Calculated properties

Task: estimate the RPBE on rescaled r²SCAN geometries result for the interstitial B-B pair in Cu (space group Fm-3m, No. 225) (supercell of 108 sites, d(B–B) = 4.29 Å, no host neighbors in common, CN(B–Cu) = 6 each) (remark: not checked against measurements; the lone B has another site of nearly the same energy; the interaction reaches far, so further shells and periodic images may matter; may not be converged with the k-mesh).
Answer: pair binding energy (positive when binding is favorable) 0.083 eV

Q: What does HSE06 on r²SCAN geometries give for an O atom (neighbours Zn at 1.92 Å (which has 4 O), Ga at 1.94 Å (4 O), Zn at 1.96 Å (4 O); 2.64 Å from the defect) at an O vacancy holding one H (charge -1; as H on metal; the missing O was bonded to 2 Ga and 1 Zn; nearest metals Ga at 1.9 Å, Zn at 2.1 Å, Ga at 2.7 Å, Ga at 3.1 Å and Zn at 3.4 Å) in glassy InGaZnO<sub>4</sub> (remark: such values missed their lab check; a learned potential made the glass; it may ionize in a larger cell; metals trap two of the electrons, and in HSE06 such forms are almost never as stable as charge +1; the sign means little, as η is near 1)?
A: The ¹⁷O C_Q is 3.77 MHz and the EFG asymmetry parameter η is 0.87.

Task: estimate the ωB97M-V//r²SCAN+rVV10 result for the reaction Hf(OiPr)2* + iPrOH(g) → Hf(OiPr)3* + H* (on O) at a top Hf atom (originally bonded to 6 O) on pristine monoclinic HfO<sub>2</sub>(-111) (1.31 nm² surface cell) (remark: not checked against measurements; a state may be metastable; crowded by its periodic images).
Answer: ligand uptake energy (negative = exothermic) -0.58 eV

Q: What does PBEsol give for anatase TiO2 with 2 Ga for Ti and 1 Mo for Ti in 8 formula units (lowest arrangement found, stress-free, space group Cm, the ideal anatase cell's axes a ≤ b) (remark: the same calculation in PBEsol on the r2SCAN+rVV10 structure missed its lab check)?
A: The a-axis high-frequency permittivity ε<sub>∞</sub> is 6.22, the b-axis optical permittivity is 6.14 and the ε<sub>∞</sub> (E ∥ c) is 5.92.

Q: What does scalar-relativistic LDA give for an isolated neutral Na–Hg atom pair (lowest electronic state found, relative to the separated-atom limit) (remark: not checked against measurements)?
A: The pair interaction energy at an interatomic distance of 2 Å is 2.145 eV, the pair interaction energy at an interatomic distance of 2.2 Å is 0.876 eV, the pair interaction energy at an interatomic distance of 2.4 Å is 0.241 eV, the pair interaction energy at an interatomic distance of 2.6 Å is -0.067 eV, the pair interaction energy at an interatomic distance of 2.8 Å is -0.202 eV and the pair interaction energy at an interatomic distance of 3 Å is -0.248 eV.

Task: estimate the optB88-vdW//rev-vdW-DF2 result for dissociation of adsorbed AlH(CH<sub>3</sub>)<sub>2</sub>Cl into Al(CH<sub>3</sub>)<sub>2</sub>Cl* and H* on Al-terminated Al<sub>3</sub>Ti(110) (remark: this method puts whole depositions too far uphill; an adsorbate has partly split).
Answer: energy change of the surface reaction, each species adsorbed on its own 0.19 eV

Task: estimate the HSE06 result for a vacancy of Ge next to a vacancy of Ge in diamond-cubic Ge (space group Fd-3m) (at the measured lattice, charge -3, spin 1/2, about C1 symmetry, nucleus: Ge with 3 Ge at 2.49 to 2.53 Å, 4.28 Å from the atom with the most spin) (remark: probably depends on the cell's size; sensitive to the k-mesh; rough, as it's sensitive to the k-mesh; the isotropic part lacks core polarization).
Answer: a<sub>iso</sub>(⁷³Ge) 42.9 MHz and ⁷³Ge dipolar hyperfine constant T (A∥ = a<sub>iso</sub> + 2T) 1.46 MHz

Q: What does r2SCAN give for the 13 non-hydroxyl O atoms (those within 4 Å of the defect) at interstitial H (charge -1; as a hydroxyl; nearest metals In at 2.5 Å, Zn at 2.6 Å, In at 2.7 Å, In at 2.7 Å and In at 3.0 Å) in amorphous mixed oxide of indium, gallium and zinc in the atomic proportions 4:1:1 (remark: not checked against measurements; a learned potential made the glass; it may ionize in a larger cell; metals trap two of the electrons, and in HSE06 such forms are almost never as stable as charge +1; without the cell's charged background, about 0.2 eV higher per unit of positive charge)?
A: The mean initial-state O 1s core-level shift (CLS) in binding energy vs. the same atoms without the defect is -0.19 eV.

Q: What does PBEsol give for the asymmetric 48.2° grain boundary (5 -7 1)/(-1 -1 1) (Σ15) in CsCl-type IrAl (remark: not checked against measurements)?
A: The excess energy of the grain boundary per unit area is 1.55 J m-2.

Task: estimate the HSE06 result for a Ga vacancy defect adjacent to a N substitutional on As in zinc-blende GaAs (space group F-43m, No. 216) (charge -1, spin 1, about Cs symmetry, nucleus: As with 4 Ga at 2.45 to 2.47 Å, 4.06 Å from the atom with the most spin, mean of 2 alike) (remark: the isotropic part lacks core polarization; in a test radical the isotropic part was over 25% off the all-electron value).
Answer: ⁷⁵As principal hyperfine coupling constant of smallest magnitude 0.46 MHz, ⁷⁵As principal hyperfine coupling constant of intermediate magnitude 0.78 MHz and ⁷⁵As principal hyperfine coupling constant of largest magnitude 23.6 MHz

Q: What does r²SCAN+rVV10 give for the reaction [C5H9O2]* + Mo(CO)6 → [C5H9O2]Mo(CO)5* + CO at a full inhibitor layer of pivalic acid (bound by tBuCOOH + NH2* → C5H9O2* + NH3; 3.4 per nm²), less one molecule per cell, on a-Si<sub>3</sub>N<sub>4</sub> with 4.3 NH<sub>2</sub>/nm² and 4.3 NH/nm² (1.16 nm² supercell) (remark: not checked against measurements; its edge-sharing tetrahedra may be unusually reactive; one patch of a glass that a learned potential made; the slab has a lower form)?
A: The ΔE<sub>TS</sub> (vs. separated reactants) is 0.80 eV, the activation barrier from the adsorbed state is 1.38 eV, the energy of the adsorbed products relative to the separated reactants is 0.42 eV and the E(separated products) − E(separated reactants) is 0.43 eV.

Task: estimate the PBEsol result for a Se substitutional on C in 4H-SiC (4H host, defect with net charge +2 on the hexagonal carbon lattice site).
Answer: Se–Si distance to the 3 nearest Si neighbors 2.23 Å, spring constant along the Se–Si axis for each of the 3 nearest Si atoms 11.5 eV/Å², d(Se–Si) for the 4th nearest Si atom 2.26 Å and k<sub>stretch</sub>(Se–Si) for the 4th nearest Si 10.3 eV/Å²

Task: estimate the PBE0-D3(BJ)/SMD//B3LYP-D4 result for the aqueous reaction of water with the GaP model cluster GaCl<sub>2</sub>(H<sub>2</sub>O)-PH<sub>2</sub> that breaks the Ga–P bond (hydrolyzed in pure water, 3 more waters included explicitly) (remark: this method missed its lab check; the change with temperature is unreliable; the metal has fewer neighbors than in many solids, so may react far more easily than its film; the metal may hold too few waters; ωB97M-V's barriers on metals are below measured ones).
Answer: log10 of the per-bond transition state theory rate in s⁻¹ at 80 °C in pure H2O 5.2 and log10 of the per-bond transition state theory rate in s⁻¹ at 160 °C in pure H2O 5.4

Task: estimate the ωB97X-D3(BJ) result for the gas-phase ligand-exchange reaction In(CH<sub>3</sub>)<sub>3</sub> + BCl<sub>3</sub> → In(CH<sub>3</sub>)<sub>2</sub>Cl + BCl<sub>2</sub>CH<sub>3</sub>.
Answer: reacting In-C bond length in reactant 1 2.15 Å, Mayer bond order of the reacting In-C bond in the first reactant 1.03, q<sub>Hirshfeld</sub>(In) in the first reactant 0.60 e, reacting B-Cl bond distance in reactant 2 1.74 Å, B–Cl Mayer bond order in the second reactant (reacting bond) 1.33 and Hirshfeld charge on B in the second reactant 0.16 e

Q: What does ωB97M-V//ωB97X-D3(BJ) give for the gas-phase ion-pair formation e⁻ + W(OMe) → W⁺ + OCH3⁻ + e⁻ (remark: not checked against measurements; a ground state's spin is unsure)?
A: The thermodynamic energy threshold E<sub>thr</sub> at 0 K is 10.23 eV.

Q: What does r²SCAN + T-matrix and Boltzmann transport give for Pt at a substitutional site in Si-I (charge state q = 0) (remark: this method missed its lab check; rough, as its electronic state depends on the k-points; rough, as an atom is too loosely held to be harmonic)?
A: The defect concentration at which κ<sub>latt</sub>(300 K) is 10% below its defect-free value is 3.3e+17 cm⁻³ and the defect concentration at which κ<sub>latt</sub>(300 K) is 50% below its defect-free value is 9.9e+18 cm⁻³.

Task: estimate the PBEsol result for Hf<sub>0.5</sub>Zr<sub>0.5</sub>O<sub>2</sub>, polar orthorhombic Pca21 structure, O sublattice 3.12% vacant with no charge compensation (zero external stress, one special quasi-random Hf<sub>16</sub>Zr<sub>16</sub>O<sub>62</sub> cell, domain-wall-free switching with interchange of the spacer and polar layers) (remark: the same calculation in r2SCAN+rVV10 missed its lab check; real films switch at far lower fields).
Answer: theoretical intrinsic coercivity from the steepest slope of the polarization-reversal path, forward 15.0 MV/cm and intrinsic E<sub>c</sub> from the steepest slope of the path (backward) 11.3 MV/cm

Task: estimate the LAK + Landauer transport result for the Σ5 (110)/(7-10)[001] asymmetric tilt grain boundary in fcc Rh (remark: the same calculation in r2SCAN missed its lab check).
Answer: area-specific resistance 0.448 fΩ m², mean electron reflection probability for incidence from the (110) grain 51.0 %, mean electron reflection probability for incidence from the (7-10) grain 52.0 % and Landauer conductance per unit cross-sectional area 1.150 ×10¹⁵ S/m²

Task: estimate the HSE06 result for a Se substitutional on O in zincite (ZnO) (charge +1, spin 1/2, about C1 symmetry, nucleus: O with 4 Zn at 1.92 to 2.00 Å, 3.25 Å from the atom with the most spin).
Answer: atomic p spin population ρ<sub>p</sub> (PAW sphere) 0.047 electrons

Q: What does PBEsol give for randomly placed interstitial H atoms in Ru (space group P63/mmc) (12.0 per 100 lattice sites)?
A: The minimum H–H nearest-neighbor distance is 2.17 Å, the minimum H–Ru nearest-neighbor distance is 1.88 Å and the minimum Ru–Ru nearest-neighbor distance is 2.57 Å.

Task: estimate the r²SCAN on r²SCAN+rVV10 geometries result for a C atom (bonded to O and 2 C; one of 2 alike) of intact adsorbed acetylacetone (enol) on bare MgO(100) (coverage 0.71 per nm²) (remark: at best metastable, as a reacted form is lower).
Answer: range (max − min) of C 1s shifts over like atoms in the initial-state approximation 0.10 eV

Q: What does RPBE ΔSCF on r²SCAN+rVV10 geometries give for a surface Ti atom (bonded to 8 Si, and to F of the adsorbate; 0.1 Å above the adsorbate-free surface's top heavy atom) beside intact adsorbed MoF6 on bare C54-TiSi2(001) (coverage 0.64 per nm²) (remark: its lab check passed, but had no case like this; the thin slab distorts; the surface is metastable, as it has a lower form; partly dissociated, with a bond stretched by over 18%; at best metastable, as a reacted form is lower; a bond of the surface opens)?
A: The Ti 2p3/2 relative binding energy (substrate line set to zero) is 0.80 eV.

Task: estimate the r²SCAN + Boltzmann transport with a constant mean free path result for AlB2-type TiB2 (space group P6/mmm) (r2SCAN structure) (remark: not checked against measurements).
Answer: orbital MR (B ⊥ I, Bλ = 100 T nm, three-axis average) 2.8 %, orbital MR (B ⊥ I, Bλ = 1000 T nm, three-axis average) 100 %, orbital magnetoresistance with field parallel to current (average of three axes, B times mean free path = 100 T nm) 2.1 % and orbital magnetoresistance with field parallel to current (average of three axes, B times mean free path = 1000 T nm) 50 %

Q: What does r²SCAN+SOC + Boltzmann transport with a constant relaxation time give for SrNi<sub>2</sub>Sb<sub>2</sub> (space group I4/mmm, No. 139) (geometry optimized at the r²SCAN level) (remark: the same calculation in r2SCAN missed its lab check on Hall coefficients for a constant mean free path)?
A: The normal Hall coefficient at 295 K (low field along a, negative for n-type conduction) is 2.58 ×10⁻¹⁰ m³/C, the low-field ordinary Hall coefficient R<sub>H</sub> at 295 K for B ∥ c is -0.581 ×10⁻¹⁰ m³/C and the ordinary R<sub>H</sub> at 295 K (low-field limit, directional average, negative if electron-like) is 1.52 ×10⁻¹⁰ m³/C.